Computed values

Q: What does r²SCAN molecular dynamics give for the recoil ejection of Hf from the surface of rearranged form of bare monoclinic HfO2(001), then modified (O replaced by S: 0.9 per nm²) (kick along the outward normal to the Hf atom, which has 5 Hf-O and 1 Hf-S bonds to the surface and lies 0.88 Å below the highest atom, 1.06 nm² cell at 0 K) (remark: not checked against measurements; may be off, as the trajectory didn't conserve energy well)?
A: The outward kinetic energy left to the HfO2 once it has escaped (estimated after a recoil of 15.38 eV) is 0.53 eV.

Task: estimate the r²SCAN-D4//ωB97X-D3(BJ) result for gaseous MnCp(CO)(CNMe) (name: carbonyl(cyclopentadienyl)(methyl isocyanide)manganese) (remark: not checked against measurements; a ground state's spin is unsure).
Answer: vertical electron affinity 0.42 eV and adiabatic electron affinity 1.32 eV

Task: estimate the optB88-vdW//rev-vdW-DF2 result for the reaction 5 TaI5(g) + 6 NH3(g) → Ta5N6(s) + 9 H2(g) + 25/2 I2(g) (remark: this method missed its lab check, putting depositions too far uphill).
Answer: electronic reaction energy 8.33 eV, reaction free energy with each gas at 1 bar (200 °C) 1.03 eV, reaction free energy with each gas at 1 bar (300 °C) -0.05 eV and reaction free energy with each gas at 1 bar (400 °C) -1.14 eV

Task: estimate the ωB97M-V/SMD//B3LYP-D4 result for the second intermediate in the aqueous cleavage of the Sn-O bond of SnF3-OSi(OH)3 (a cluster model of a silicate of Sn) by H3PO4 (3 further explicit waters, etchant at 1 mol/L, a path on which the metal first binds the new group; at this point: with the bond whole and a new group other than water on the metal).
Answer: Sn-O Wiberg bond order (bond to the leaving group) 0.34, intrinsic atomic orbital charge on the central Sn 2.11 e and intrinsic atomic orbital charge on the leaving O -0.87 e

Task: estimate the r2SCAN result for Sc on Hf's site next to Sr on Hf's site in HfZrO4 [Pc] (polar orthorhombic phase, Hf and Zr in alternate (001) planes, charge -1) (remark: such values missed their lab check).
Answer: initial-state O 1s binding-energy shift from the perfect crystal (one atom 4.2 Å from the defect's centre, the lower in value of 2 sorts there) -0.62 eV and initial-state O 1s binding-energy shift from the perfect crystal (one atom 4.2 Å from the defect's centre, the higher in value of 2 sorts there) -0.49 eV

Task: estimate the r2SCAN result for hafnium diboride [P6/mmm, no. 191] (structure type AlB$_{2}$, shear plane (0001), shear direction [2$\bar{1}$$\bar{1}$0], other σ$_{ij}$ = 0).
Answer: distance between the Hf-B neighbours that the load stretches most (at 0% shear strain) 2.512 Å, distance between the Hf-B neighbours that the load stretches most (at 1.4% shear strain) 2.528 Å, distance between the Hf-B neighbours that the load stretches most (at 3.5% shear strain) 2.553 Å, distance between the Hf-B neighbours that the load stretches most (at 7% shear strain) 2.598 Å, distance between the Hf-B neighbours that the load stretches most (at 10.5% shear strain) 2.648 Å and distance between the Hf-B neighbours that the load stretches most (at 14% shear strain) 2.702 Å

Q: What does rev-vdW-DF2 give for the band of the antisymmetric Hf-O stretch of O bonded to two Al and Hf (mixed with the skeletal bend at Al bonded to six O; one mode per cell) at the reacting site before the step O-H* + (O)2HfCl2* → (O)3HfCl* + HCl (earlier: HfCl4 binds at O-H and loses Cl as HCl, then the grafted group loses Cl as HCl to another O-H) on hydroxylated α-Al2O3(0001), with 15.3 bridging OH per nm² (1.4 nm² cell) (remark: not checked against measurements; less sure, as it couples to atoms that were held)?
A: The infrared intensity (per cell, field normal to the surface) is 51 km/mol.

Q: What does rev-vdW-DF2 give for the band of the O-H stretch of hydrogen-bonded OH bonded to Si (one mode per cell) at the reacting site before the step O-H* + O-HfI3* → (O)2HfI2* + HI (earlier: HfI4 binds at O-H and loses I as HI) on amorphous SiO2 with 4.1 OH per nm² (1.5 nm² cell) (remark: not checked against measurements; one small patch, and a learned potential made the glass)?
A: The infrared intensity (per cell, field normal to the surface) is 28 km/mol.

Q: What does PBEsol give for t-Hf$_{0.5}$Zr$_{0.5}$O$_{2}$:Ba (P42/nmc) with 3.12% Ba on the cation sublattice and 1.56% charge-compensating V_O on the O sublattice (epitaxially strained to the (111) plane of the polar phase at +3% biaxial strain, in its own lowest-energy orientation, single Zr$_{16}$Hf$_{15}$BaO$_{63}$ SQS) (remark: the same calculation in r2SCAN+rVV10 missed its lab check; the tetragonal cell is distorted, and is tetragonal only on average)?
A: The energy relative to the polar Pca21 film is 21.7 meV per formula unit.

Q: What does HSE06 give for aluminum replacing carbon in 4H-silicon carbide [P6$_{3}$mc, no. 186] (h configuration on the C sublattice, M(q = 0) = 1 μ_B, M(q = -1) = 0 μ_B, with the q = -1 state metastable) (remark: the same atoms are lower as another defect; from an extrapolated curve; such barriers missed their lab check, and real ones can be far lower)?
A: The classical capture barrier from the configuration-coordinate curves (hole capture at charge -1) is 1.85 eV.

Q: What does r²SCAN+rVV10 give for an orthorhombic (Pca2_1) ZrO$_{2}$(001) ferroelectric capacitor with W(110) electrodes at zero bias (8 cation planes thick, bcc W strained to fit the film, abrupt single-domain model, polarization counted from cubic fluorite, with 1/2 H added for each outermost cation at its top interface, polarized toward the top interface, planes counted from the interface that the polarization points away from) (remark: not checked against measurements)?
A: The density of states at the Fermi level in cation plane 7 is 0.0069 per eV per cation and the density of states at the Fermi level in cation plane 8 is 0.15 per eV per cation.

Q: What does RPBE give for a single tungsten adatom on Ru(0001) whose surface layer is a quarter Pt (remark: not checked against measurements; the added element's arrangement is assumed)?
A: The hopping diffusion barrier in the easiest direction is 1.232 eV.

Q: What does rev-vdW-DF2 give for Al(N(CH3)2)(Me-amd) adsorbed on Al-terminated NiAl(100) (Me-amd: N,N'-dimethylacetamidinate)?
A: The shortest bond from adsorbate Al to surface Al is 2.45 Å, the shortest bond from adsorbate Al to surface Ni is 2.71 Å, the shortest bond from adsorbate N to surface Al is 2.00 Å, the shortest bond from adsorbate C to surface Al is 2.17 Å, the longest Al-N bond length within the adsorbate is 1.97 Å and the longest C-N bond length within the adsorbate is 1.53 Å.

Q: What does LDA give for (K, Ta) co-doped Ruddlesden-Popper Sr$_{4}$Ti$_{3}$O$_{10}$ (2 K on Sr sites and 2 Ta on Ti sites per 2 formula units) (lowest-energy arrangement found, stress-free, in C2, axes from the undistorted RP structure with a ≤ b) (remark: not checked against measurements; the Ruddlesden-Popper cell can't hold tilts that may lower it)?
A: The lattice constant a is 3.865 Å, the lattice constant b is 3.865 Å, the lattice constant c is 28.425 Å, the volume per formula unit is 212.32 Å³ and the mean bond angle at the anions that join octahedra is 168.8 degrees.

Task: estimate the PBEsol result for a single Fe atom adsorbed at the B step edge (triangular microfacet) of Hf(0001) (remark: the same calculation in r2SCAN+rVV10 missed its lab check on metal adatoms; the adatom is metastable, as it's lower once it enters or rearranges the surface; functionals disagree on its spin).
Answer: adsorption energy at the step's foot, from the free atom (negative if bound) -5.614 eV

Q: What does HSE06 ΔSCF give for an O atom (bonded to 1 H at 0.96 Å, 1 Si at 1.68 Å and 1 In at 2.39 Å; bonded to the added H; 2.0 Å into the amorphous SiO2 from the interface) at interstitial H (charge +1; 2.8 Å into the amorphous SiO2 from the interface) in a stack of model 2 of an amorphous SiO$_{2}$ film on amorphous InGaZnO$_{4}$ (remark: atoms' shifts narrowly missed their lab check; one small model of the interface)?
A: The core-level O 1s binding-energy shift (relative to the same atom without the defect) is 3.95 eV.

Q: What does optB88-vdW on rev-vdW-DF2 geometries give for an ordered monolayer of the carboxylic acid C12H25NO2 (R-COOH → RCOO* + ½ H2, R = 11-aminoundecyl) on pristine Ta(110) (3.72 molecules per square nanometre, with 2 in the computational cell) (remark: not checked against measurements; noisy by about 0.05 eV)?
A: The work function of the uncoated surface is 4.99 eV.

Q: What does transition-state theory on r²SCAN+rVV10 give for the etch step (*Si)3Si(OCH3) + HF(g) → (*Si)2SiF(OCH3) + *SiH (HF breaking the Si-Si back bond) on Si(111) surface with each topmost Si atom bonded to one H atom (in-plane cell area of 1.15 nm²) (remark: this method missed its lab check on barriers)?
A: The log10 of the rate of crossing the barrier in s⁻¹ (from the gas at 1 Torr, per free site, 25 °C) is -20.0, the log10 of the rate of crossing the barrier in s⁻¹ (from the gas at 1 Torr, per free site, 250 °C) is -10.2, the log10 of the rate of crossing the barrier in s⁻¹ (from the gas at 1 Torr, per free site, 600 °C) is -4.8, the log10 of the rate constant of crossing the barrier in s⁻¹ (from the adsorbed state, 25 °C) is -17.3, the log10 of the rate constant of crossing the barrier in s⁻¹ (from the adsorbed state, 250 °C) is -4.5 and the log10 of the rate constant of crossing the barrier in s⁻¹ (from the adsorbed state, 600 °C) is 2.3.

Task: estimate the ωB97M-V with measured sublimation enthalpies result for the reaction 1/2 Al(CH3CH(CH2)CH3)3(g) + IrCl(CO)3(g) → Ir(s) + 1/2 Al(CH3CH(CH2)CH3)Cl2(g) + CH3C(CH2)CH3(g) + 3 CO(g) + 1/2 H2(g) (remark: this method missed its lab check).
Answer: reaction enthalpy at 298 K 0.59 eV

Task: estimate the CCSD(T)//ωB97X-D3(BJ) result for the abstraction reaction In(CH$_{3}$)$_{3}$ + F → In(CH$_{2}$)(CH$_{3}$)$_{2}$ + HF in the gas phase.
Answer: reaction enthalpy at 298 K -148.8 kJ/mol

Q: What does B2GP-PLYP-D3(BJ)//ωB97X-D3(BJ) give for the gas-phase dissociative electron attachment e⁻ + MgCpPh → MgCp + Ph⁻ (remark: not checked against measurements)?
A: The thermochemical threshold energy at 0 K is 2.15 eV.

Task: estimate the ωB97X-D3(BJ) result for the pre-reactive complex in the gas-phase reaction of Al(CH$_{3}$)$_{2}$Cl with CH$_{3}$CH(CH$_{3}$)OH forming Al(CH$_{3}$CH(CH$_{3}$)O)(CH$_{3}$)Cl and CH$_{4}$ (spin-zero state).
Answer: entropy at 298 K and 1 bar relative to the separated reactants -174.5 J/(mol K) and total Hirshfeld charge on the first reactant's atoms -0.31 e

Q: What does CCSD(T)//ωB97X-D3(BJ) give for the gas-phase dissociative electron attachment e⁻ + GeMe(OMe)2 → GeMe(OMe)⁻ + OCH3 (remark: not checked against measurements)?
A: The thermochemical threshold energy at 0 K is 1.83 eV.

Q: What does r²SCAN on r²SCAN+rVV10 geometries give for one HF molecule in BSG dielectric containing four boron atoms per 15 silicon atoms (represented by Si$_{30}$B$_{8}$O$_{72}$) (remark: not checked against measurements; the glass is a bond-switching model)?
A: The solution energy at the lowest site (from the free gas, negative if bound, median over 5 cells) is -0.44 eV.